With HSE06, we obtain for oxygen-vacancy–fluorine complex near the interface of an amorphous HfO2 film on amorphous InGa3Zn2O8 (0.7 Å into the a-InGa3Zn2O8 from interface 2) (remark: one site in one model; a lower structure may be missing; not checked against measurements) a binding energy relative to interstitial F 5.4 Å into amorphous InGa3Zn2O8, bound positive, Fermi level at the amorphous InGa3Zn2O8 valence band edge of 1.76 eV and an Eb(F) referenced to F interstitial 5.4 Å inside a-InGa3Zn2O8, bound > 0, EF = midgap of a-InGa3Zn2O8 of 1.76 eV.